formula & symmetry & system & method & remark & result \\
\hline
ordered Ta0.5Nb0.5SeTe & Cm, No. 8 & two-dimensional structure, 2 layers & PBE+D3(BJ) & - & density of states N(E) averaged over approximately E_F ± 0.2 eV 0.834 states/eV per atom \\
TiTaSiGe & Cm, No. 8 & - & PBEsol & - & density of states N(E) averaged over approximately E_F ± 0.2 eV 0.511 states/eV per atom; ⟨v_F⟩ 4.296 10⁵ m/s \\
lanthanum tritelluride & Cmcm, No. 63 & two-dimensional structure, 1 layer & PBE+D3 & doubtful & density of states N(E) averaged over approximately E_F ± 0.2 eV 0.269 states/eV per atom \\
VMoN2 & P-6m2 & (11-20) surface, 7.1 Å film & PBEsol & - & density of states N(E) averaged over approximately E_F ± 0.2 eV 0.608 states/eV per atom \\